DFT results

According to MACE-MPA-0 (machine-learned potential), SnAl4GeSi2O14 in Cm (remark: doubtful: the cell and its end members may not have kept one structure) has a ΔE_mix vs. Cm Al2GeSiO7 and Cm Al2SnSiO7 of 9.901 meV per atom.